First-principles data

| Crystal | Symmetry | System | Functional | Remark | Surface energy γ [J m-2] |
|---|---|---|---|---|---|
| Nd₂Te₅(010) | Cmcm, orthorhombic | - | r2SCAN+D4 | - | 0.15 |
| Ti₃W₁₃(321) | Pm3̄m, cubic | - | DFT (r2SCAN) | - | 3.55 |
| Mo₃Se₄(112̄3) | R3̄, rhombohedral | - | RPBE | - | 0.20 |
| thorium tetraboride(221) | P4/mbm, tetragonal | - | DFT (r2SCAN) | - | 1.88 |
| Sc₆Ga₂N(111) | Fm3̄m, cubic | - | DFT (r2SCAN) | - | 1.27 |
| Co₂TaGa(110) | Fm3̄m, cubic | spin polarization neglected | DFT (r2SCAN) | - | 2.02 |
| MgCdGe₂P₄(211) | I4̄, tetragonal | - | DFT (r2SCAN) | - | 0.86 |
| Re3Fe | I4/mmm | (111) surface | DFT (r2SCAN) | - | 3.12 |
| lithium tetracyanoborate(221) | P4̄3m, cubic | - | r2SCAN+rVV10 | - | 0.35 |
| Y4CI5 | C2/m | (100) surface | r2SCAN+rVV10 | - | 0.19 |
| MgAg₂Au(112) | I4/mmm, tetragonal | - | DFT (r2SCAN) | - | 0.94 |
| Ta6MnAl6 | R-3m | (11-26) surface | DFT (r2SCAN) | - | 2.36 |
| Sr | Fm-3m | (110) surface | vdW-DF3-opt2 | - | 0.50 |
| CsK3 | P63/mmc | (10-12) surface | r2SCAN+rVV10 | - | 0.13 |
| La₇YAl₈O₂₄(210) | Pm3̄m, cubic | - | DFT (r2SCAN) | may be polar | 2.06 |
| ordered Ba₀.₂₅Sr₀.₇₅Ag(101̄) | Pm, monoclinic | - | DFT (r2SCAN) | - | 0.53 |
| 1T-titanium disulfide(0001) | P3̄m1, trigonal | - | r2SCAN+rVV10 | - | 0.18 |
| Zr4GaC3 | P63/mmc | (10-10) surface | DFT (r2SCAN) | - | 1.92 |
| magnesium zirconate(0001) | R3̄, rhombohedral | - | DFT (r2SCAN) | - | 1.06 |
| Sn3Si | P-4m2 | (110) surface | r2SCAN+rVV10 | - | 0.87 |
| CaTiMo(AsO4)3 | R3c | (11-20) surface | r2SCAN+U | - | 0.56 |
| Pd5Au5In2 | C2/m | (001) surface | DFT (r2SCAN) | - | 1.21 |
| Nb₃AlC₂(101̄0) | P6₃/mmc, hexagonal | - | DFT (r2SCAN) | - | 2.15 |
| TbNi₂Si₂(104) | I4/mmm, tetragonal | spin polarization neglected | DFT (r2SCAN) | - | 1.72 |
| V6Si5 | Ibam | (101) surface | DFT (r2SCAN) | - | 2.29 |
| Hf₃Os(010) | Immm, orthorhombic | - | DFT (r2SCAN) | - | 1.93 |
| lithium nickel vanadate(100) | Imma, orthorhombic | - | DFT (r2SCAN) | - | 1.17 |
| Ti₃CBi(310) | Pm3̄m, cubic | - | r2SCAN+rVV10 | - | 1.62 |
| TiTaMo(110) | I4mm, tetragonal | - | DFT (r2SCAN) | - | 2.32 |
| ScV3O9 | C2/c | (111) surface | DFT (r2SCAN) | may be polar | 0.72 |
| Ta₃Rh(111) | Pm3̄n, cubic | - | DFT (PBEsol) | - | 2.99 |
| Cu2InAlSe2S2 | C2 | (20-1) surface | DFT (r2SCAN) | - | 0.50 |